the aqueous cleavage of the Ge-N bond of Ge(OH)3-NHGeH3 (a cluster model of germanium oxynitride) by H2O2 (keeping its O-O bond), 3 further explicit waters, etchant at 1 mol/L, associative path | r2SCAN-D4/SMD//B3LYP-D4 (remark: this method missed its lab check) | Gibbs free energy barrier at 25 °C (largest rise from the reactants or any preceding minimum) 40.3 kJ/mol | common logarithm of the transition-state theory (TST) rate per bond per second in 1 molar etchant at 25 °C 5.7
zircon-type hafnium silicate, Ni replacing Hf (Ni_Hf), in its lowest form at each charge | DD-r2SCAN (remark: the supercell may bias an open shell's anisotropy; not checked against measurements) | minimum principal component of the elastic dipole tensor, charge state -2, Fermi level at the valence band maximum (positive for expansion) 1.3 eV | middle principal elastic dipole moment at charge -2, Fermi level at VBM (sign convention: positive expands the crystal) 1.5 eV | largest principal value of the elastic dipole tensor in charge state -2 with the Fermi level at the VBM (positive for lattice expansion) 10.6 eV
β-gallium oxide (#12), S replacing O (S_O), charge +3, spin 1/2, on the O site with 3 Ga at a mean 1.91 Å, about C1 symmetry, nucleus: O with 3 Ga at 1.85 to 1.97 Å, 2.82 Å from the atom with the most spin | r2SCAN on HSE06 geometries (remark: this charge is never the stable one) | ¹⁷O quadrupole coupling constant 5.72 MHz | net unpaired spin inside the atomic Voronoi polyhedron 0.062 electrons
the gas-phase abstraction SiH3N(CH3)2 + F → SiH2N(CH3)2 + HF | PW6B95-D3(BJ)//ωB97X-D3(BJ) | enthalpy of reaction at 298 K -194.3 kJ/mol
amorphous multicomponent oxide with In, Ga and Zn cations in a mole ratio of 2:1:3, Zn atom (bonded to 4 O; 3.13 Å from the defect) at an O vacancy holding two H (charge 0; as two H on metals; the missing O was bonded to 3 In and 1 Zn; nearest metals In at 2.0 Å, In at 2.1 Å, Zn at 2.5 Å, In at 2.6 Å and Zn at 3.2 Å) | r2SCAN (remark: not checked against measurements; a learned potential made the glass; with the core hole its sign may differ) | initial-state ΔBE(Zn 1s) vs. the Zn mean in the defect-free film -0.04 eV | initial-state ΔBE(Zn 1s) vs. the same atom without the defect 0.16 eV
hydroxylated α-cristobalite SiO₂(101) (single silanols, 4.9 OH/nm²), band of the O-H stretch of weakly hydrogen-bonded OH bonded to Si (one mode per cell) at the reacting site after the step O-HfCl3* + glycol → O-HfCl2(OCH2CH2OH)* + HCl (earlier: HfCl4 binds at O-H and loses Cl as HCl), 1.6 nm² cell | rev-vdW-DF2 (remark: the product may have lower forms) | mean length of the bonds involved in the stretch 0.977 Å
the aqueous cleavage of the Zn-O bond of Zn(OH)(H2O)2-OSn(OH)3 (a cluster model of an oxide of In, Ga, Zn or Sn, such as IGZO or ITO) by HCl, 3 further explicit waters, etchant at 1 mol/L, its parts already together, a path on which the metal first binds the new group | ωB97M-V/SMD//B3LYP-D4 (remark: this method missed its lab check; includes the metal's uptake of water; the metal may hold too few waters; forms with a further bridge, which can be much lower, were left out) | Gibbs energy change ΔG for forming the prereaction complex from the separated reactants at 25 °C -142.0 kJ/mol | ΔG of TS1 for Zn-Cl bond formation at 25 °C with respect to the separate reactants -133.5 kJ/mol | Gibbs energy with respect to the infinitely separated reactants of the intermediate with the bond intact and a new group other than water coordinated to the metal at 25 °C -162.7 kJ/mol | ΔG of TS2 vs. separated reactants (Zn–O cleavage, 25 °C) -132.6 kJ/mol | product-complex free energy at 25 °C, referenced to the free reactants -155.9 kJ/mol
initially clean Ge(100)-p(2×2) with buckled dimers after adsorption of 9.4 Cl atoms per nm², reaction HCl(g) → Cl(surface) + 1/2 H2(g), 1.28 nm² cell | r2SCAN+rVV10 (remark: this method missed its lab check on metals; a rebuilt layer, which a real surface needn't reach) | mean ΔE_rxn from zero up to this coverage -0.96 eV
reactant complex of the gas-phase protolysis Mo((CH3)3CN)2(N(CH3)2)2 + H2O2 → Mo((CH3)3CN)2(N(CH3)2)(OOH) + HN(CH3)2, singlet | ωB97X-D3(BJ) | relative entropy at 298 K and 1 bar (vs. separated reactants) -166.6 J/(mol K) | Hirshfeld fragment charge (first reactant) 0.07 e
Si replacing Ga near the interface of Si₃N₄ on the polar GaN surfaces, 1.5 Å into the GaN from interface 2, the N face, (000-1), of GaN against Si3N4, at a site bonded to 4 N, Fermi level at the VBM of GaN, against Si and α-Ga | HSE06 (remark: one site in one model; a hybrid's energy for a metal is a doubtful reference; not checked against measurements) | defect formation energy in charge state +1 -3.65 eV | defect formation energy in charge state -1 5.49 eV
a-InGaZnO₄ (6.9 OH/nm²), band of the O-H stretch of hydrogen-bonded OH bonded to Ga and Hf (one mode per cell) at the reacting site after the step O-HfCl3* + H2O → O-HfCl2(OH)* + HCl (earlier: HfCl4 binds at O-H and loses Cl as HCl), 1.2 nm² cell | rev-vdW-DF2 (remark: such values missed their lab check in r2SCAN+rVV10; one small patch, and a learned potential made the glass; other bonds also changed, which the equation doesn't show; the product may have lower forms) | ν̃_harm 3407 cm^-1
monoclinic hafnium oxide (#14), Ba–H complex (Ba_Hf–Hᵢ), charge 0, spin 1/2, about C1 symmetry, nucleus: Hf with 7 O at 2.00 to 2.77 Å, 2.77 Å from the atom with the most spin | HSE06 (remark: this charge is never the stable one; the isotropic part lacks core polarization) | ¹⁷⁷Hf HFC principal value Aii (lowest in magnitude) -14.2 MHz | ¹⁷⁷Hf principal hyperfine coupling constant (middle by magnitude) -14.9 MHz | ¹⁷⁷Hf HFC principal value Aii (greatest in magnitude) -15.3 MHz
adsorbate-free Ag(111) surface, ordered monolayer of the phosphonic acid C6H6F9O3P (R-PO(OH)2 → RPO3H* + ½ H2, R = 1H,1H,2H,2H-perfluorohexyl) | optB88-vdW on rev-vdW-DF2 geometries (remark: this kind of calculation missed its lab check) | grafting density σ with minimum energy per molecule (σ = 2.32, 2.78 or 3.47) 3.47 molecules/nm²
gaseous Zn(NEt2)2, name: bis(diethylamido)zinc | binary-encounter-Bethe (BEB) theory on G0W0 levels//ωB97X-D3(BJ) (remark: not checked against measurements) | total cross section for ionization by electron impact at 50 eV 29.6 Å² | total cross section for ionization by electron impact at 70 eV 31.5 Å² | total cross section for ionization by electron impact at 100 eV 30.9 Å² | total cross section for ionization by electron impact at 200 eV 25.1 Å² | total cross section for ionization by electron impact at 500 eV 15.2 Å² | total cross section for ionization by electron impact at 1000 eV 9.36 Å²
bare silicon (111) in the adatom and rest-atom (2×2) reconstruction, surface Si atom (bonded to H and 3 Si; 1.2 Å below the adsorbate-free surface's top heavy atom) beside reacted HF (split into F (on Si) and H (on Si)), coverage 0.65 per nm² | r2SCAN on r2SCAN+rVV10 geometries (remark: the real surface's full reconstruction is left out; other products may be lower) | Si Bader charge (ground state) 0.67 e | Bader charge of Si with the core hole (hole charge included) -0.70 e
H diffusion into the Rh(100) surface, the most weakly bound atom of an adsorbed layer of 10.4 H atoms/nm² (6 per cell), with the others left on the surface, from its most stable site up to 2.15 Å deep to that 2.15 to 4.3 Å deep, no tunneling | r2SCAN+rVV10 + harmonic transition-state theory on rescaled rev-vdW-DF2 geometries and vibrations (remark: not checked against measurements; the saddle leads to a state with another adatom moved) | log₁₀(k/s⁻¹) at 200 °C 8.3 | log₁₀(k/s⁻¹) at 300 °C 9.1 | log₁₀(k/s⁻¹) at 400 °C 9.6
amorphous indium-gallium oxide (2:1 In:Ga), O atom (of a hydroxyl; neighbours In at 2.18 Å (which has 5 O), In at 2.18 Å (6 O); H at 0.968 Å; 0.97 Å from the defect) at interstitial H (charge -1; as a hydroxyl; nearest metals In at 2.5 Å, In at 2.6 Å, In at 2.7 Å, Ga at 2.8 Å and Ga at 3.1 Å) | r2SCAN (remark: such values missed their lab check; a learned potential made the glass; metals trap two of the electrons, and in HSE06 such forms are almost never as stable as charge +1; includes a lasting rearrangement of the glass; the sign means little, as η is near 1) | oxygen-17 quadrupolar coupling C_Q 6.98 MHz | ηQ 0.84
N₂H₄* → 2 NH₂* on F-precovered Ir(211) (12.8 F/nm²), 1.09 nm² cell | harmonic transition-state theory on RPBE//rev-vdW-DF2 (remark: the layer rearranges into a higher form than its reference, and a lower one may exist) | lg(k_fwd/s⁻¹) at 200 °C -1.4 | lg(k_fwd/s⁻¹) at 300 °C 1.3 | lg(k_fwd/s⁻¹) at 400 °C 3.2 | log10 of the site-normalized backward rate constant in s⁻¹ at unit coverages, 300 °C 3.6
rutile tin dioxide, Ir replacing Sn (Ir_Sn), charge +1, spin 1, about D2h symmetry, nucleus: Sn with 6 O at 2.06 to 2.08 Å, 5.87 Å from the atom with the most spin, mean of 4 alike | PBEsol on HSE06 geometries | net unpaired spin inside the atomic Voronoi polyhedron 0.000 electrons
F diffusion along the coincidence interface of Rh(111) with TiN(001), matched at 16:11 surface cells, rotated by 4.3°, TiN strained by 2.4% and -0.8% | PBEsol (remark: the same calculation in r2SCAN missed its lab check; an idealized interface) | excess energy of F on a substitutional site over the most favorable F configuration there 0.00 eV | energy of the F_Rh–V_Rh pair relative to the most stable F state there 0.41 eV | energy of interstitial F above the most favourable F configuration there 1.44 eV
RhAl (rhodium aluminide) (#221), Ta diffusion via vacancies, on Rh's site, paired with a vacancy of Rh | PBEsol on r2SCAN geometries | magnetic moment of the tantalum atom in the minimum-energy configuration 0 Bohr magnetons
MgO (magnesium oxide) (#225), Rh replacing Mg (Rh_Mg), net spin 0 μB at charge +1 and 1 μB at charge 0 | HSE06 + one-dimensional multiphonon theory (remark: from an extrapolated curve; other routes probably dominate; depends on where the coupling is taken; such values missed their lab check badly, and real capture can be far faster) | direct multiphonon-emission cross section for conduction-band electron capture at room temperature, q = +1 1.9e-15 cm² | direct multiphonon-emission cross section for conduction-band electron capture at 150 K, q = +1 2.8e-15 cm² | direct multiphonon-emission cross section for conduction-band electron capture at 450 K, q = +1 2e-15 cm² | nonradiative electron capture coefficient at room temperature, direct multiphonon emission, for a center initially in charge state +1 3.7e-08 cm³/s | apparent activation energy for thermally activated electron capture, from σn(T) near 300 K, capture at charge +1 0.00 eV
gaseous InH2(OSiMe3), name: dihydrido(trimethylsiloxo)indium | binary-encounter-Bethe (BEB) theory on Hartree-Fock orbitals with an ωB97M-V threshold (remark: this method missed its lab check) | maximum total ionisation cross section by electron impact 18.1 Å²
bilayer of H-WSTe (S-W-Te from the bottom) on H-WSTe (Te-W-S from the bottom) in AbA BcB stacking, sites lettered from the bottom, anions in capitals | optB86b-vdW (remark: not checked against measurements) | potential step (top vacuum minus bottom vacuum) -82.4 mV | interlayer shear frequency ωS in the rigid-layer model 15.4 cm^-1 | ω_LBM (rigid layers) 26.5 cm^-1 | valence-band splitting Δv(K) between the two highest bands 83 meV | mean on-site electrostatic potential of the top layer with respect to that of the bottom layer -81.9 mV